First-principles data

Hf3SnO8 in P1, (1-10) surface, against: InP; band alignment (HSE06, as a correction to r²SCAN) (remark: from the mean of two faces 0.4 eV apart; a learned potential puts a cut that couldn't be used 0.28 J/m² lower); E_CBM − E_CBM(InP) at the HSE06 level 2.41 eV; HSE06 VBO for holes coming from InP 1.58 eV; minimum carrier injection barrier from InP at the lowest-energy surface in HSE06 1.58 eV
(110) perovskite CaCrO3 surface; band alignment (HSE06, as a correction to r²SCAN); E_CBM − E_CBM(InP) at the HSE06 level 0.02 eV; HSE06 VBO for holes coming from InP 0.75 eV; minimum carrier injection barrier from InP at the lowest-energy surface in HSE06 0.02 eV
(10-1) Li2NbOF5 surface in Cm, monoclinic, against: InP; band alignment (HSE06, as a correction to r²SCAN+rVV10); E_CBM − E_CBM(InP) at the HSE06 level -0.09 eV; HSE06 VBO for holes coming from InP 4.77 eV; HSE06 min(CBO, VBO) vs. InP -0.09 eV
Ba3ZnTiWO9 in P3m1, (11-20) surface, against: InP; band alignment (HSE06, as a correction to r²SCAN) (remark: about 1.4 eV more on a face of like energy); E_CBM − E_CBM(InP) at the HSE06 level 1.60 eV
clinopyroxene MgGeO3 in C2/c, (110) surface; band alignment (HSE06, as a correction to r²SCAN); E_CBM − E_CBM(InP) at the HSE06 level 0.63 eV; HSE06 VBO for holes coming from InP 2.61 eV; minimum carrier injection barrier from InP at the lowest-energy surface in HSE06 0.63 eV
La2CoGaO6 in R-3, (01-12) surface, against: InP; band alignment (HSE06, as a correction to r²SCAN+rVV10) (remark: a learned potential puts a cut that couldn't be used 0.40 J/m² lower); E_CBM − E_CBM(InP) at the HSE06 level 2.79 eV; HSE06 VBO for holes coming from InP -0.50 eV; HSE06 min(CBO, VBO) vs. InP -0.50 eV
α-SrSiO3 in C2/c, (10-1) surface; band alignment (HSE06, as a correction to r²SCAN); E_CBM − E_CBM(InP) at the HSE06 level 2.64 eV; HSE06 VBO for holes coming from InP 2.42 eV; minimum carrier injection barrier from InP at the lowest-energy surface in HSE06 2.42 eV
CaLaCrMoO6 in Pc, (010) surface; band alignment (HSE06, as a correction to r²SCAN); E_CBM − E_CBM(InP) at the HSE06 level 1.02 eV; HSE06 VBO for holes coming from InP -0.88 eV; minimum carrier injection barrier from InP at the lowest-energy surface in HSE06 -0.88 eV